DFT results

Crystal  Case  Theory  Remark  Result
bare monoclinic-phase HfO2 (001) substrate  C atom (in C2H6N; bonded to 3 H and N; one of 2 alike) of reacted SiH(NMe2)3 (split into C4H13N2Si (on Hf and O) and C2H6N (on Hf)), 0.95 nm⁻² coverage  HSE06 ΔSCF on r²SCAN+rVV10 geometries  its lab check passed, but had no case like this; the surface is metastable, as it has a lower form; other products may be lower  BE(C 1s) relative to E_vac of the surface prior to adsorption (single-line experimental calibration) 290.64 eV
bare (110)-oriented tantalum surface  C atom (in C10H8Mg; bonded to H and 2 C, and to Ta of the surface; one of 2 alike) of reacted MgCp2 (split into C10H8Mg (on Ta) and 2 × H (on Ta)), 0.81 nm⁻² coverage  r²SCAN ΔSCF on r²SCAN+rVV10 geometries  its lab check passed, but had no case like this; other products may be lower  binding energy of the C 1s photoemission line (zero at the Fermi level, calibrated using one measured line) 283.88 eV
bare Co(0001)  C atom (bonded to H, 2 C and Mo, and to Co of the surface) of intact adsorbed Mo(C6H6)2, coverage 1.19 per nm²  r²SCAN ΔSCF on r²SCAN+rVV10 geometries  its lab check passed, but had no case like this; partly dissociated, with a bond stretched by over 18%  binding energy of the C 1s photoemission line (zero at the Fermi level, calibrated using one measured line) 284.12 eV
α-cristobalite SiO2(101) with 4.9 single silanols per nm²  C atom (in C2H7NOSb; bonded to 3 H and N; C-N 1.46 Å) of the adsorbed product of the step O-Sb(NMe2)2* + H2O → O-Sb(NMe2)(OH)* + HNMe2 (earlier: Sb(NMe2)3 binds at O-H and loses NMe2 as HNMe2), coverage 0.61 per nm²  r²SCAN ΔSCF on r²SCAN+rVV10 geometries  its lab check passed, but had no case like this; the product may have lower forms; less sure, as electrons probably drifted into a level that the hole pulls down  BE(C 1s) relative to E_vac of the surface prior to adsorption (single-line experimental calibration) 291.44 eV
bare rutile TiO2(110)  C atom (in C2H6Al; bonded to 3 H and Al; C-Al 1.98 Å) of the adsorbed product of the step AlMe3 → AlMe2* + Me*, coverage 0.87 per nm²  r²SCAN ΔSCF on r²SCAN+rVV10 geometries  its lab check passed, but had no case like this; the product may have lower forms  BE(C 1s) relative to E_vac of the surface prior to adsorption (single-line experimental calibration) 288.71 eV
chlorinated (0001) surface of α-Al2O3 carrying 5.1 terminal (singly bonded) Cl and 5.1 bridging OH per nm²  C atom (in C9H21O3Ti; bonded to H, O and 2 C; one of 3 alike) of the adsorbed product of the step O-H* + Ti(OiPr)4 → O-Ti(OiPr)3* + iPrOH, 0.73 nm⁻² coverage  PBEsol ΔSCF on r²SCAN+rVV10 geometries  its lab check passed, but had no case like this; the product may have lower forms  BE(C 1s) relative to E_vac of the surface prior to adsorption (single-line experimental calibration) 293.00 eV
fluorinated w-ZnO(10-10), 11.9 F nm⁻²  C atom (in C2H6Al; bonded to 3 H and Al) of reacted AlMe2Cl (split into C2H6Al (on F, O and Zn) and Cl (on Zn)), 0.75 nm⁻² coverage  r²SCAN ΔSCF on r²SCAN+rVV10 geometries  its lab check passed, but had no case like this; the surface is metastable, as it has a lower form; other products may be lower  BE(C 1s) relative to E_vac of the surface prior to adsorption (single-line experimental calibration) 288.94 eV
bare (111)-oriented copper surface  C atom (in CH2; bonded to 2 H, and to 3 Cu of the surface) of the adsorbed product of the step Me* → CH2* + H* (earlier: Me is adsorbed alone), 1.14 nm⁻² coverage  RPBE ΔSCF on r²SCAN+rVV10 geometries  the product may have lower forms  binding energy of the C 1s photoemission line (zero at the Fermi level, calibrated using one measured line) 282.71 eV
β-Si3N4(0001) with 6.0 NH2 and 6.0 NH per nm²  C atom (in a molecule with no bond to the surface; bonded to 2 H and 2 C) of intact adsorbed (2,4-dimethylpentadienyl)(ethylcyclopentadienyl)ruthenium, coverage 0.67 per nm²  PBEsol ΔSCF on r²SCAN+rVV10 geometries  its lab check passed, but had no case like this  BE(C 1s) relative to E_vac of the surface prior to adsorption (single-line experimental calibration) 289.82 eV
Ir(111)-(2×2) with 0.25 ML of O in fcc sites  C atom (bonded to 3 H and C; C-C 1.52 Å; one of 2 alike) of intact adsorbed tBuNH2, 0.98 nm⁻² coverage  PBEsol ΔSCF on r²SCAN+rVV10 geometries  its lab check passed, but had no case like this  binding energy of the C 1s photoemission line (zero at the Fermi level, calibrated using one measured line) 284.29 eV